{"compound": "cubic Ge (110) covered by orthorhombic BiInO3 (100)", "method": "r2SCAN+rVV10", "ideal work of separation [J m-2]": 1.49, "closest atomic contact across the interface [angstrom]": 1.85, "interfacial dipole [eV]": -0.449}
{"compound": "trigonal Ti2O (01-11) covered by tetragonal Nb5Te4 (110)", "method": "r2SCAN+rVV10", "ideal work of separation [J m-2]": 1.68, "closest atomic contact across the interface [angstrom]": 2.44, "contact potential across the interface [eV]": 0.308}
{"compound": "cubic CaF2 (110) covered by orthorhombic Na2PtO2 (001)", "method": "r2SCAN+rVV10", "ideal work of separation [J m-2]": 0.731, "closest atomic contact across the interface [angstrom]": 2.18, "interfacial dipole [eV]": 0.559}
{"compound": "rhombohedral NaLuS2 (0001) covered by rhombohedral TlErS2 (0001)", "method": "r2SCAN+rVV10", "ideal work of separation [J m-2]": 0.898, "closest atomic contact across the interface [angstrom]": 2.99, "interfacial dipole [eV]": 1.81}
{"compound": "β-Al0.25In0.25Ga1.5O3/β-Al1.5In0.25Ga0.25O3 grown on β-Ga2O3(−201)", "method": "a dielectric-dependent hybrid+SOC", "conduction-band edge of the second layer above that of the first layer [eV]": 0.889, "calculated band gap Eg of the first layer [eV]": 5.05, "calculated band gap Eg of the second layer [eV]": 6.25}
{"compound": "Bi2SeS2", "space_group": "No. 62", "method": "r2SCAN+D4", "magnetization M [μ_B/atom]": 0.0}
{"compound": "orthorhombic Ag3PS4 (010) covered by rhombohedral BaSnF6 (11-20)", "method": "r2SCAN+rVV10", "ideal work of separation [J m-2]": 0.242, "closest atomic contact across the interface [angstrom]": 2.69, "interfacial dipole [eV]": -0.0187}
{"compound": "BeSb on amorphous Al2O3", "method": "r2SCAN meta-GGA", "remark": "a learned potential made the glass; this method failed a lab check: effective work function on HfO₂", "effective work function [eV]": 3.89}
{"compound": "CuMo on amorphous ZrO2", "method": "r2SCAN meta-GGA", "remark": "a learned potential made the glass; this method failed a lab check: effective work function on HfO₂", "effective work function [eV]": 4.00}
{"compound": "orthorhombic CsCuO (110) covered by orthorhombic AuSn4 (001)", "method": "r2SCAN+rVV10", "closest atomic contact across the interface [angstrom]": 3.66, "interfacial dipole [eV]": 2.57}
{"compound": "cubic RbBr (110)/tetragonal Bi2MgO6 (110) heterojunction, fit 2", "method": "r2SCAN+rVV10 with HSE06 band edges", "valence-band edge of the film above that of the substrate [eV]": -0.157, "conduction-band edge of the film above that of the substrate [eV]": 4.13}
{"compound": "Fm-3m SrO(100) on F-43m TiPtSn(110)", "method": "r2SCAN+rVV10", "ideal work of separation [J m-2]": 1.14, "closest atomic contact across the interface [angstrom]": 1.83, "interfacial dipole [eV]": -3.23}
{"compound": "cubic ZnTe (110)/tetragonal TlInTe2 (110) heterojunction", "method": "r2SCAN+rVV10 with HSE06 band edges", "valence-band edge of the film above that of the substrate [eV]": -0.214, "conduction-band edge of the film above that of the substrate [eV]": 0.907}
{"compound": "orthorhombic BaSiO3 (001) covered by cubic BaSe (100)", "method": "r2SCAN+rVV10", "ideal work of separation [J m-2]": 0.432, "closest atomic contact across the interface [angstrom]": 2.68, "interfacial dipole [eV]": 0.895}
{"compound": "orthorhombic BiTaO4 (010) covered by orthorhombic CrB4 (100)", "method": "r2SCAN+rVV10", "closest atomic contact across the interface [angstrom]": 1.78, "interfacial dipole [eV]": 0.668}
{"compound": "orthorhombic PtF4 (100)/orthorhombic Si2N2O (100) heterojunction", "method": "r2SCAN+rVV10 with HSE06 band edges", "valence-band edge of the film above that of the substrate [eV]": -0.437, "conduction-band edge of the film above that of the substrate [eV]": -3.79}